First-principles data

We ran PET-OMAD-S (machine-learned potential) on Cu2HgSiS4 (space group Pmn21) and found that its volume is 18.8 Å³ per atom.

We ran MACE-MPA-0+D3(BJ) (machine-learned potential) on orthorhombic Sn3ZnO4 (space group Amm2, orthorhombic) (under biaxial strain of -1% in the (001) plane) and found that its energy relative to the unstrained cell is 1.458 meV/atom and its mean in-plane stress, positive in tension is -1.290 GPa.

When half-Heusler NbIrSn (under biaxial strain of +0.8% in the (001) plane) is calculated with PBEsol on HSE06 bands + spin-orbit coupling, the hole mobility at 300 K (mean over directions) is 80.17 cm²/(V s), the hole mobility at 300 K (in the strained plane, on average) is 83.74 cm²/(V s) and the hole mobility at 300 K (normal to the strained plane) is 73.04 cm²/(V s).

When monoclinic K2PbBr4 (space group C2/m, monoclinic) is calculated with r²SCAN, the mean electron effective mass is 0.64 electron masses.

When cubic RuCu2Ti (space group F-43m, cubic) is calculated with HSEsol, the density of states within about 0.2 eV of the Fermi level is 0.204 states/eV per atom and the mean Fermi velocity is 4.949 10⁵ m/s.

We ran HISS on trigonal ZrTiSe3Te (space group P3m1, trigonal) and found that its computed band gap is 0.00 eV.

When monoclinic Pb2Sn2SeS2Te (space group Cm, monoclinic) is calculated with vdW-DF2, the formation energy is -0.56 eV per atom.

When tetragonal AlLa2Y (space group I-4m2, tetragonal) is calculated with mBEEF, the volume is 29.3 Å³ per atom.

When cubic HfRhP (space group F-43m, cubic) is calculated with SevenNet-l3i5+D3(BJ) (machine-learned potential) (remark: without LO-TO splitting), the highest zone-center phonon frequency is 248 cm⁻¹.

We ran HSE12s on cubic Sr2RuBO6 (space group Fm-3m, cubic) (remark: not the ground state) and found that its net magnetic moment is 0.30 μB per atom.

We ran MACE-MPA-0 (machine-learned potential) on tetragonal K2RuO2Cl4 (space group I4/mmm, tetragonal) and found that its volume is 28.0 Å³ per atom.

We ran TPSS on Y6O (space group P-31m) and found that its formation energy is -0.84 eV per atom.

We ran BEEF-vdW on tetragonal ZrMoSi6 (space group P4/mmm, tetragonal) and found that its formation energy is 0.06 eV per atom.

We ran r²SCAN on Nb2VMo (space group Fm-3m) and found that its resistivity at 300 K is 13.4 μΩ cm.

We ran rSCAN on cubic Mg3Sr (space group Fm-3m, cubic) and found that its formation energy is -0.02 eV per atom.

We ran DD-r2SCANH+SOC on trigonal BaZrAs2O8 (space group P-3, trigonal) and found that its computed band gap is 7.85 eV.

We ran r²SCAN on ZrCoPtZn (space group F-43m) and found that its formation energy is -0.62 eV per atom.

When monoclinic Cs2Al2P2S (space group C2/m, monoclinic) (under biaxial strain of -1% in the (001) plane) is calculated with HSE12s+SOC, the computed band gap is 2.54 eV.

When Ge2SiC (space group P-4m2) (at 12 GPa) is calculated with GFN1-xTB (tight binding), the volume is 16.3 Å³ per atom.

When monoclinic Ca6Se3O2 (space group C2/m, monoclinic) (under biaxial strain of -0.5% in the (001) plane) is calculated with LAK, the computed smallest direct gap is 0.824 eV.

When orthorhombic Hf2PdSi2 (space group Immm, orthorhombic) is calculated with GGA-PBEsol, the density of states within about 0.2 eV of the Fermi level is 0.537 states/eV per atom.

When cubic V3Se (space group Pm-3n, cubic) is calculated with HSE03, the computed band gap is 0.00 eV.

We ran HSE on ZrC2 (space group P6/mmm) and found that its computed band gap is 0.00 eV.

When monoclinic Ag2Ga2S3Te (space group C2, monoclinic) (under biaxial strain of +0.75% in the (010) plane) is calculated with OFR2, the volume is 23.1 Å³ per atom.